DFT results

ωB97M-V/SMD//B3LYP-D4 run on reaction of H3O⁺(aq) with the Nb2O5 model cluster NbO(OH)2-ONbO(OH)2 that hydrolyzes the Nb–O bond, hydrolysis reaction, 3 additional explicit waters, etchant concentration 1 mol/L (remark: this method missed its lab check; the change with temperature is unreliable; rough, as its top isn't a saddle; the metal has fewer neighbors than in many solids, so may react far more easily than its film; the metal may hold too few waters; ωB97M-V's barriers on metals are below measured ones; forms with a further bridge, which can be much lower, were left out) finished: maximum Gibbs energy rise from the reactants or any minimum to a later transition state at 80 °C = 54.7 kJ/mol, log10 of the Eyring rate constant per bond (s⁻¹) at 80 °C and 1 M etchant = 4.8, maximum Gibbs energy rise from the reactants or any minimum to a later transition state at 160 °C = 66.8 kJ/mol, log10 of the Eyring rate constant per bond (s⁻¹) at 160 °C and 1 M etchant = 4.9